## zinc orthostannate (Zn<sub>2</sub>SnO<sub>4</sub>) (P4<sub>1</sub>22), Sn-site B (B<sub>Sn</sub>)
HSE06 results
distance from the B atom to its nearest neighbour, O (charge +3): 1.37 Å
displacement of the B atom from the lattice site (charge +3): 1.25 Å
distance from the B atom to its nearest neighbour, O (charge +2): 1.45 Å
displacement of the B atom from the lattice site (charge +2): 0.73 Å
distance from the B atom to its nearest neighbour, O (charge +1): 1.37 Å
displacement of the B atom from the lattice site (charge +1): 1.10 Å

## lead zirconate (PbZrO<sub>3</sub>) (Pbam), B interstitial (B<sub>i</sub>)
r²SCAN results
remark: this charge state isn't settled
distance from the B atom to its nearest neighbour, O (charge -3): 1.46 Å
distance from the B atom to its nearest neighbour, O (charge -5): 1.49 Å